Calculated properties

We ran PBEsol on barium zirconium titanium oxide (Ba4Zr3TiO12) in No. 123 (pressurized to 2 GPa) and found that its electron effective mass m* is 0.69 m_e.
When strontium yttrium lutetium fluoride (SrYLuF8) in No. 15 is calculated with PBEsol, the electron effective mass m* is 0.68 m_e.
We ran TASK on LiLuO2 in I41/amd and found that its electron effective mass m* is 0.64 m_e.
When cesium strontium cadmium antimonide (Cs2SrCdSb2) in No. 115 is calculated with PBEsol, the electron effective mass m* is 0.13 m_e.
When bismuth telluride in No. 5 is calculated with HSE12, the electron effective mass m* is 0.12 m_e. Experimentally, Bi2Te3 (tetradymite, R-3m) has an electron mass of 0.58 m_e (density-of-states).
When LiCuAlGaSe4 in Aem2 is calculated with r²SCAN, the electron effective mass m* is 0.18 m_e.
When sodium aluminum selenide (NaAlSe2) in No. 122 (uniaxial strain ∥ [110]: -1.6%) is calculated with HSE06, the electron effective mass m* is 0.24 m_e.
When cesium hexafluoromanganate(IV) in No. 164 ((0001) plane strained biaxially by -1%) is calculated with r²SCAN, the electron effective mass m* is 4.98 m_e.
We ran LDA on calcium metavanadate in No. 12 (uniaxial strain ∥ [010]: -1.5%) (remark: doubtful) and found that its electron effective mass m* is 4.50 m_e.
We ran HSE06+D3 on NbF5 in P4/n (at 6 GPa) and found that its electron effective mass m* is 2.35 m_e.
We ran r2SCAN+D3(BJ) on C3H5N9 in No. 2 (+2% biaxial strain in (001), no Poisson relaxation) and found that its electron effective mass m* is 2.55 m_e.
When NaBaHfNbO6 in No. 216 is calculated with PBEsol, the electron effective mass m* is 0.48 m_e.
We ran TASK on CaHfSiO5 in No. 15 and found that its electron effective mass m* is 1.09 m_e.
We ran r²SCAN on Mg2GeSn3O6 in No. 8 and found that its electron effective mass m* is 0.76 m_e.
When AgHS in No. 26 is calculated with TASK, the electron effective mass m* is 0.33 m_e.
We ran HSE06+D3 on C16H10ZnN4O2 in P-1 (remark: doubtful) and found that its electron effective mass m* is 5.06 m_e.
When CaFeOSe in P21 is calculated with r²SCAN (remark: doubtful), the electron effective mass m* is 3.61 m_e.
We ran MS0 on germanium disulfide in No. 122 ((100) plane strained biaxially by +2%) (remark: doubtful) and found that its electron effective mass m* is 0.84 m_e.
When rubidium silver thallium fluoride (Rb2AgTlF6) in No. 12 (+2% [100] uniaxial strain, lateral dimensions fixed) is calculated with PBEsol, the electron effective mass m* is 0.51 m_e.
We ran r2SCAN+D4 on C4H6N4O3S2 in No. 2 and found that its electron effective mass m* is 2.99 m_e.
When rubidium niobium sulfide (Rb3Nb2S11) in No. 15 (cell parameters taken from K3Nb2S11) is calculated with PBEsol (remark: doubtful: the differences between the cells may be largely numerical noise or rounding), the electron effective mass m* is 3.66 m_e.
When HgBe7S5Se3 in No. 156 is calculated with WC, the electron effective mass m* is 0.69 m_e.
When C2HgN2Se2 in No. 12 (pressurized to 1 GPa) is calculated with TM, the electron effective mass m* is 0.71 m_e.
We ran SCAN+rVV10 on cadmium tin selenide (Cd4SnSe5) in No. 82 and found that its electron effective mass m* is 1.47 m_e.